{"formula": "(SH + H)/Ge(100)-(2×1) (one pair per dimer, all SH on one side of the row)", "case": "surface S atom (bonded to H and Ge, and to In of the adsorbate; 0.2 Å below the adsorbate-free surface's top heavy atom) beside the adsorbed product of the step S-H* + InMe3 → S-InMe2* + CH4, coverage 0.78 per nm²", "xc": "r2SCAN+rVV10", "remark": "the product may have lower forms", "S–H bond length [angstrom]": 1.35, "S–Ge bond length [angstrom]": 2.30, "S–In bond length to the adsorbate [angstrom]": 2.78}
{"formula": "clean (11-20) surface of the 4H polytype of SiC", "case": "S atom (in SH; bonded to H, and to Si of the surface) of reacted H2S (split into SH (on Si) and H (on C)), coverage 0.93 per nm²", "xc": "r2SCAN+rVV10", "remark": "other products may be lower", "S–H bond length [angstrom]": 1.35, "interatomic distance of the S-Si bond (adsorbate to substrate) [angstrom]": 2.14, "z coordinate relative to the highest non-hydrogen atom of the slab without adsorbate [angstrom]": 2.0}